DFT results

r2SCAN run on K4UO5 [P-1] finished: shear modulus = 23.9 GPa, Young's modulus = 60.5 GPa, Poisson ratio = 0.27, density = 4.39 g/cm³, hydrostatic bulk modulus = 43.0 GPa, universal anisotropy index = 0.60
r2SCAN run on Sc3Zn [Immm] finished: field gradient Vzz (Zn) = -0.62 ×10²¹ V/m², field gradient's asymmetry (Zn) = 0.79, quadrupole coupling size (Zn) = 1.83 MHz, highest NQR line (Zn) = 0.501 MHz